Within RPBE on rescaled rev-vdW-DF2 geometries, subsurface interstitial H under the Cu(100) surface (the most weakly bound atom of an adsorbed layer of 15.4 H atoms/nm² (9 per cell), with the others left on the surface, most stable site up to 2.15 Å deep) (remark: the same calculation in rev-vdW-DF2 missed its lab check on pure metals; a host atom moved far off its site; metastable, as a structure with another adatom moved lies lower) is found to have an energy referenced to hydrogen adsorbed on the surface of -0.20 eV.